Computed values

compound; case; theory; remark; result
Mg at the Σ3 (111)[1-10] symmetric tilt grain boundary in fcc Ir; most stable site, one solute atom per 0.77 nm²; r2SCAN; -; "shortest Mg-Ir distance from the solute 2.73 Å; Bader charge of the magnesium solute 1.64 e; Voronoi volume V_V of solute Mg 14.4 Å^3"
uncovered (0001) face of ruthenium; C atom (bonded to 2 H, C and P) of intact adsorbed BuPO3H2, 0.63 nm⁻² coverage; RPBE ΔSCF on r²SCAN+rVV10 geometries; its lab check passed, but had no case like this; C 1s binding energy (referenced to the Fermi level, calibrated to one measured line) 285.01 eV